compound & case & theory & remark & quadrupole coupling C_Q of ¹⁷O [MHz] \\
\hline
a-InGaZnO$_4$ (low density, 5.53 g/cc) & O atom (bonded to 1 In and 2 Ga; 3.75 Å from the defect) at an O vacancy (charge +2; the missing O was bonded to 2 In, 1 Ga and 1 Zn; nearest metals Ga at 2.0 Å, Zn at 2.0 Å, In at 2.2 Å, In at 2.7 Å and In at 2.8 Å) & HSE06 on r2SCAN geometries & such values missed their lab check; a learned potential made the glass & 4.74 \\